DFT results

SOGGA11 run on orthorhombic BaSrIr2Ge6 (space group Amm2) finished: density of states N(E) averaged over approximately E_F ± 0.4 eV = 0.397 states/eV per atom, enthalpy of mixing ΔH_mix from the I4mm end members BaIrGe3 and SrIrGe3 = 0.154 meV per atom
BEEF-vdW run on trigonal Sn3VS7Te (space group P3m1) (remark: doubtful: it relaxed to a cell whose proportions differ from the given one's by over 8%) finished: density of states N(E) averaged over approximately E_F ± 0.4 eV = 0.260 states/eV per atom, electron spin polarization in an energy window around E_F = 62.96 %, highest spin moment of any atom = 1.424 Bohr magnetons
GGA-PBEsol run on tetragonal La6Pb3O2 (space group I4/mmm) finished: density of states N(E) averaged over approximately E_F ± 0.4 eV = 0.586 states/eV per atom
optB88-vdW run on rock salt InN finished: density of states N(E) averaged over approximately E_F ± 0.4 eV = 0.227 states/eV per atom
GGA-PBEsol run on tetragonal Nb10CrRe (space group I4/mmm) finished: density of states N(E) averaged over approximately E_F ± 0.4 eV = 1.075 states/eV per atom
HSE run on orthorhombic Zr3PdAu5Al3 (space group Imm2) finished: density of states N(E) averaged over approximately E_F ± 0.4 eV = 0.244 states/eV per atom
GAM run on SrPdAuSi2 (space group F222) finished: density of states N(E) averaged over approximately E_F ± 0.4 eV = 0.419 states/eV per atom
GGA-PBEsol run on monoclinic Ca2Co2BSi (space group C2/m) finished: density of states N(E) averaged over approximately E_F ± 0.4 eV = 0.561 states/eV per atom, ω_max(Γ) of the simulation cell = 836.9 1/cm
LAK run on hexagonal Zr6PtBiSb (space group P-6) finished: density of states N(E) averaged over approximately E_F ± 0.4 eV = 0.653 states/eV per atom
DFT-LDA run on tetragonal Sc2MnNiAu8 (space group I4/mmm) finished: density of states N(E) averaged over approximately E_F ± 0.4 eV = 0.554 states/eV per atom, electron spin polarization in an energy window around E_F = -10.88 %, highest spin moment of any atom = 3.699 Bohr magnetons
GGA-PBEsol run on ZrTa3Si4Te4 (space group I4mm) finished: density of states N(E) averaged over approximately E_F ± 0.4 eV = 0.391 states/eV per atom
SCAN+rVV10 run on MnFeAgAl3 (space group I4/mmm) (remark: doubtful: the cell isn't fully relaxed) finished: density of states N(E) averaged over approximately E_F ± 0.4 eV = 0.398 states/eV per atom, electron spin polarization in an energy window around E_F = -23.75 %, highest spin moment of any atom = 3.193 Bohr magnetons
DFT-LDA run on monoclinic Ba2NiGe (space group Cm) finished: density of states N(E) averaged over approximately E_F ± 0.4 eV = 0.834 states/eV per atom
HSE run on SrCdCu4O6 (space group Pmm2), +1.2% biaxial strain in the (001) plane finished: density of states N(E) averaged over approximately E_F ± 0.4 eV = 0.221 states/eV per atom, energy relative to the unstrained structure = 2.616 meV per atom, average of the two in-plane principal stresses (tension taken as positive) = 2.692 GPa
r2SCAN+D3(BJ)-ATM run on orthorhombic Ba4InGa5Si2 (space group Imm2) finished: density of states N(E) averaged over approximately E_F ± 0.4 eV = 0.489 states/eV per atom
r2SCAN+SOC run on In4PAsSb2 (space group Cm) finished: density of states N(E) averaged over approximately E_F ± 0.4 eV = 0.042 states/eV per atom
WC run on AlB2-type MgB2 finished: density of states N(E) averaged over approximately E_F ± 0.4 eV = 0.227 states/eV per atom
MGGAC run on tetragonal La4Pt3O8 (space group I4/mmm), same cell size and shape as La4Ni3O8 finished: density of states N(E) averaged over approximately E_F ± 0.4 eV = 0.224 states/eV per atom
HSE run on orthorhombic ZrTi3N2 (space group Imma), at 8 GPa finished: density of states N(E) averaged over approximately E_F ± 0.4 eV = 0.343 states/eV per atom
GGA-PBEsol run on monoclinic Sb2Se5 (space group C2/c) finished: density of states N(E) averaged over approximately E_F ± 0.4 eV = 0.387 states/eV per atom
HSE run on HfAu4Zn (space group P-1) finished: density of states N(E) averaged over approximately E_F ± 0.4 eV = 0.256 states/eV per atom
rVV10 run on rhombohedral C5Bi4 (space group R3c) finished: density of states N(E) averaged over approximately E_F ± 0.4 eV = 0.346 states/eV per atom, Voigt–Reuss–Hill shear modulus = 11.74 GPa, polycrystalline Young's modulus (Hill) = 32.32 GPa, c11 = 70.97 GPa, c12 = 51.37 GPa, c13 = 37.68 GPa
r2SCAN+SOC run on orthorhombic NbW2Mo9 (space group Immm) finished: density of states N(E) averaged over approximately E_F ± 0.4 eV = 0.531 states/eV per atom
GGA-PBEsol run on tetragonal W4AlB (space group I422) finished: density of states N(E) averaged over approximately E_F ± 0.4 eV = 0.612 states/eV per atom, ω_max(Γ) of the simulation cell = 519.0 1/cm, enthalpy of mixing ΔH_mix from the I4/mcm end members W2B and W2Al = 106.9 meV per atom
vdW-DF2 run on orthorhombic Nb3CuAu2Zn6 (space group Cmmm), -3.6% strain along [010], no Poisson relaxation finished: density of states N(E) averaged over approximately E_F ± 0.4 eV = 0.457 states/eV per atom, stress along the uniaxial loading direction (positive for tension) = -4.975 GPa
HSE run on orthorhombic InSb (space group Cmcm), biaxially strained by +3.6% in the (010) plane, cell otherwise fixed finished: density of states N(E) averaged over approximately E_F ± 0.4 eV = 0.355 states/eV per atom, energy relative to the unstrained structure = 17.36 meV per atom, average of the two in-plane principal stresses (tension taken as positive) = 2.532 GPa
HISS+SOC run on delta-YH2 (space group Fm-3m) finished: density of states N(E) averaged over approximately E_F ± 0.4 eV = 0.180 states/eV per atom
HSE run on monoclinic In6N2AsPSb2 (space group Cm) finished: density of states N(E) averaged over approximately E_F ± 0.4 eV = 0.132 states/eV per atom, enthalpy of mixing ΔH_mix from the P3m1 end members In3NAsSb and In3NPSb = 0.488 meV per atom
GGA-PBEsol run on rhombohedral Cd3HgSb4As3P (space group R3m) finished: density of states N(E) averaged over approximately E_F ± 0.4 eV = 0.381 states/eV per atom, ω_max(Γ) of the simulation cell = 212.1 1/cm, enthalpy of mixing ΔH_mix from the R3m end members Cd3HgSb4As4 and Cd3HgSb4P4 = 3.127 meV per atom
optB86b-vdW run on TaCo2B2 (space group Fmmm) finished: density of states N(E) averaged over approximately E_F ± 0.4 eV = 0.592 states/eV per atom
optB86b-vdW run on tetragonal MgZrBi (space group P4/nmm) finished: density of states N(E) averaged over approximately E_F ± 0.4 eV = 0.439 states/eV per atom
optB88-vdW run on rhombohedral LaCoO3 finished: density of states N(E) averaged over approximately E_F ± 0.4 eV = 0.572 states/eV per atom